Calculated properties

C4H3N3 [Pc, no. 7]
functional: r²SCAN+D3(BJ)-ATM
remark: doubtful
harmonic mean of the directional hole effective masses: 5.913 m_e

Sr2YBiO2Te3 [Cm, no. 8], +2.4% biaxial strain in the (001) plane
functional: PBEsol
remark: doubtful
harmonic mean of the directional hole effective masses: 0.591 m_e

Ga3Al2P4Sb [Imm2, no. 44]
functional: OFR2
remark: doubtful
harmonic mean of the directional hole effective masses: 0.399 m_e

pyrochlore Sc2Si2O7, +4.5% shear strain between [001] and [110]
functional: r2SCAN
remark: doubtful
harmonic mean of the directional hole effective masses: 1.408 m_e